Computed values

| compound | symmetry | case | functional | remark | result | measured |
|---|---|---|---|---|---|---|
| SnZn$_{4}$SSe$_{4}$ | R3m | - | r²SCAN+rVV10 | - | density 6.185 g/cm³; mean distance to the nearest neighbour 2.651 Å; lattice constant a 3.803 Å; lattice constant c 46.83 Å; mean distance from the Zn site to its 6 nearest neighbours 2.656 Å | - |
| PuAl$_{2}$ | P6/mmm | - | PBEsol | not the ground state | density 8.670 g/cm³; mean distance to the nearest neighbour 2.804 Å; lattice constant a 4.692 Å; lattice constant c 2.994 Å; mean distance from the Al site to its 3 nearest neighbours 2.709 Å | PuAl2 (Fd-3m): density 8.089 g/cm³ (X-ray density) |
| SbS2 | C2/m | started as C2 | r²SCAN+D3(BJ) | - | density 4.332 g/cm³; mean distance to the nearest neighbour 2.332 Å; lattice constant a 15.28 Å; lattice constant b 3.903 Å; lattice constant c 11.55 Å; β of the conventional cell 124.2 ° | - |
| ordered SrCd$_{0.5}$Zn$_{0.5}$OS | P3m1 | - | r²SCAN+rVV10 | - | density 4.639 g/cm³; mean distance to the nearest neighbour 2.221 Å; lattice constant a 3.954 Å; lattice constant c 11.87 Å; mean distance from the Sr site to its 3 nearest neighbours 2.408 Å | - |
| Mg$_{3}$Cu$_{3}$P$_{4}$ | P$\bar{4}$3m | - | r2SCAN | - | density 3.639 g/cm³; mean distance to the nearest neighbour 2.407 Å; lattice constant a 5.612 Å; mean distance from the P site to its 6 nearest neighbours 2.448 Å | - |
| AgHgPS$_{2}$O$_{2}$ | C2 | - | HSE06 | - | density 5.008 g/cm³; mean distance to the nearest neighbour 1.925 Å; lattice constant a 7.593 Å; lattice constant b 8.834 Å; lattice constant c 5.505 Å; β of the conventional cell 128.5 ° | - |
| Ba$_{2}$Ni$_{4}$Zn$_{3}$Ga | P$\bar{4}$m2 | - | r2SCAN | - | density 6.809 g/cm³; mean distance to the nearest neighbour 2.617 Å; lattice constant a 4.328 Å; lattice constant c 10.10 Å; mean distance from the Ni site to its first shell of neighbours 2.487 Å | - |
| MgPb2SbP | Cmc21, #36 | - | HSE06 | - | density 6.915 g/cm³; mean distance to the nearest neighbour 2.768 Å; lattice constant a 4.477 Å; lattice constant b 16.35 Å; lattice constant c 7.760 Å; mean distance from the P site to its 6 nearest neighbours 2.881 Å | - |
| SiTe$_{2}$ | P6$_{3}$/mmc | - | r²SCAN+rVV10 | - | density 5.994 g/cm³; mean distance to the nearest neighbour 2.837 Å; lattice constant a 3.873 Å; lattice constant c 12.08 Å; shortest distance from Si to another atom 2.837 Å | SiTe2 (CdI2 type, P-3m1): density 4.39 g/cm³ (pycnometry) |
| PbGe5Se8 | C2/m | - | r²SCAN+rVV10 | - | density 6.183 g/cm³; mean distance to the nearest neighbour 2.668 Å; lattice constant a 25.57 Å; lattice constant b 3.806 Å; lattice constant c 6.657 Å; β of the conventional cell 94.53 ° | - |
| Mn$_{2}$Ta$_{5}$ | I4/mmm | - | r2SCAN | - | density 14.14 g/cm³; mean distance to the nearest neighbour 2.791 Å; lattice constant a 3.282 Å; lattice constant c 22.12 Å; mean distance from the Mn site to its 13 nearest neighbours 2.909 Å | - |
| Hf$_{3}$V$_{3}$GeSi$_{2}$ | P$\bar{6}$2m | - | r2SCAN | - | density 9.213 g/cm³; mean distance to the nearest neighbour 2.620 Å; lattice constant a 6.956 Å; lattice constant c 3.515 Å; mean distance from the V site to its 12 nearest neighbours 2.875 Å | - |